DFT results

The reaction O-WF4(OH)* + H2O → O-WF3(OH)2* + HF (co-reactant's ligand exchange; following O-H* + WF6 → O-WF5* + HF and then O-WF5* + H2O → O-WF4(OH)* + HF; the grafted W is bonded to one O of the surface) on (101) face of α-cristobalite (SiO2) bearing 4.9 single silanols (≡Si–OH) per square nanometre (1.63 nm² cell) was studied in transition-state theory on r²SCAN+rVV10 (remark: this method missed its lab check on barriers), where its common logarithm of the rate coefficient in s⁻¹ for reaction from the adsorbed state at T = 300 °C equals 2.0 and its common logarithm of the rate coefficient in s⁻¹ for reaction from the adsorbed state at T = 400 °C equals 3.6.